Simulation summary

| Formula | Space group | Case | Theory | Remark | Result | measured |
|---|---|---|---|---|---|---|
| monoclinic Ta1 W5 | C2/m | (1 0 0) surface, 4.8 Å film | r²SCAN | - | work function φ 4.1 eV | - |
| tetragonal In2 La3 Zn1 | P4/mmm | (1 1 0) surface, 10.6 Å film | HSE | - | theoretical band gap 0.0 eV | - |
| rhombohedral Ca2 Ru1 Zn3 | R-3m | neutral H interstitial, 24-atom cell, from the pure elements | SG4 | doubtful: it includes the strain energy of another functional's geometry | formation energy E_f -0.3 eV | - |
| tetragonal Ge2 Ti1 Zr2 | P4/mbm | - | r2SCAN+SOC | - | E_form -0.8 eV per atom | - |
| tetragonal Li1 Nb2 O12 Sr4 Ta1 | I4/mmm | - | r²SCAN | - | conduction-band effective mass 0.83 m0 | - |
| hexagonal Al3 Ru1 Ti2 | P6_3/mmc | (10-10) surface, 4.4 Å film | HSE | - | density of states within about 0.2 eV of the Fermi energy 0.767 states/eV per atom | - |
| TaWSSe3 | P3m1 | Ga substituting for W (next to 6 Se), 1 in 6 | rVV10 | - | density of states within about 0.4 eV of the Fermi energy 0.537 states/eV per atom | - |
| rhombohedral C8 Ge3 Si3 | R3m | substitutional P impurity at the Si site (site 2 of 3), 16.7% P | r2SCAN+SOC | - | theoretical energy gap between occupied and unoccupied states 0.000 eV | - |
| trigonal strontium arsenide | P-3m1 | (0001) surface, 20.2 Å film | WC | - | electron affinity χ 1.2 eV | - |
| cubic Co2 Ta1 | Fd-3m | - | PBEsol+SOC | - | density of states within about 0.4 eV of the Fermi energy 1.402 states/eV per atom; maximum site-projected spin moment 0.305 μ_B; maximum absolute site-resolved orbital moment m_orb 0.031 μ_B | - |
| Cs2TlSb | Imm2 | (100) surface, 11.5 Å film | HSE | - | electron affinity χ 1.6 eV | - |
| monoclinic As3 B5 In1 P3 | Cm | neutral missing As atom (next to 4 B), 36-atom cell, from the pure elements | HSE | doubtful: it includes the strain energy of another functional's geometry | formation energy E_f 4.6 eV | - |
| Zr3NbN4 | R-3m | - | GGA-PBEsol | - | E_form -1.7 eV per atom | - |
| hexagonal As2 Rh1 Sc6 | P-62m | (10-10) surface, 19.0 Å film | GGA-PBEsol | - | E_surf 1.1 J m-2 | - |
| infinite-layer SrCuO2 | - | - | r²SCAN | - | theoretical band gap 0.0 eV | SrCuO2 (phase not stated): optical gap 1.8 eV |
| Sc2Rh5B2Si | P4/mbm | Ge substituting for Si, 1 in 4 | vdW-DF2 | doubtful: it includes the strain energy of another functional's geometry | substitution energy E_sub 0.4 eV | - |
| orthorhombic Au3 Mg2 Y3 Zn1 | Amm2 | - | GGA-PBEsol | - | E_form -0.7 eV per atom | - |
| TaNbMoMn | P4mm | (110) surface, 8.8 Å film | HISS | doubtful: it includes the strain energy of another functional's geometry | E_surf 3.2 J m-2 | - |
| rhombohedral Ni4 Pd2 Pt1 | R3m | (11-20) surface, 5.3 Å film | MACE-MPA-0 (machine-learned potential) | - | E_surf 1.8 J m-2 | - |
| trigonal As2 Co1 O6 | P-31m | - | r²SCAN | not the ground state | magnetic moment per atom 0.3 μB per atom | - |
| orthorhombic thallium oxychloride | Pmmn | 2D form, 3 layers | HSE06+D3 | - | nearest-neighbor distance averaged over all atoms 2.327 Å; separation of the outermost nuclei along the surface normal 22.57 Å; average interlayer distance d 8.386 Å | - |
| tetragonal Ge2 Ti2 W1 | P4/mbm | substitutional vanadium impurity at the Ti site, 1 in 12 | LDA | - | density of states within about 0.4 eV of the Fermi energy 0.519 states/eV per atom | - |
| tetragonal As2 Co1 Rh1 Sr1 | I-4m2 | (1 0 0) surface, 7.8 Å film | GGA-PBEsol | - | work function φ 4.0 eV | - |
| Rb2Te5 | C2/m | (110) surface, 6.7 Å film | HSE | - | nearest-neighbor distance averaged over all atoms 3.043 Å; separation of the film's two opposite outermost atomic planes 4.524 Å; shortest interatomic distance 2.742 Å | - |
| trigonal In2 Mg6 Rh1 | P31m | substitutional Cd impurity at the In site, 1 in 12 | r2SCAN-L | doubtful | density of states within about 0.4 eV of the Fermi energy 0.375 states/eV per atom | - |
| TiCu2Al | P4mm | Hf substituting for Ti (site 2 of 3), 1 in 12 | TM | - | density of states within about 0.4 eV of the Fermi energy 0.456 states/eV per atom | - |
| trigonal Ir7 Rh2 | P-31m | (11-20) surface, 7.0 Å film | r²SCAN | - | nearest-neighbor distance averaged over all atoms 2.617 Å; separation of the film's two opposite outermost atomic planes 5.849 Å; shortest interatomic distance 2.589 Å | - |
| monoclinic Mg11 Pt1 Sr1 | C2/m | substitutional Ca impurity at the Sr site, 1 in 4 | r²SCAN | - | substitution energy E_sub 0.1 eV | - |
| tetragonal As4 Ni4 Ti3 | I-42m | substitutional P impurity at the As site (site 2 of 2), 1 in 12 | r²SCAN | - | substitution energy E_sub -0.3 eV | - |
| rhombohedral Ge4 N8 Si1 Sn1 | R3m | - | SevenNet-0 (machine-learned potential) | - | VRH shear modulus G 116.2 GPa; Young's modulus E in the Hill approximation 295.5 GPa; elastic tensor component C11 391.1 GPa; elastic tensor component C12 145.0 GPa; elastic tensor component C13 115.3 GPa; elastic tensor component C33 409.2 GPa | - |
| tetragonal Ca1 Si3 Zn4 | P4/mmm | neutral Zn antisite on the Si site (5-fold site), 32-atom cell | r²SCAN | - | density of states within about 0.4 eV of the Fermi energy 0.207 states/eV per atom | - |
| monoclinic Au1 Pd4 Sn1 | C2/m | (1 0 0) surface, 12.5 Å film | HSE | - | density of states within about 0.2 eV of the Fermi energy 0.296 states/eV per atom | - |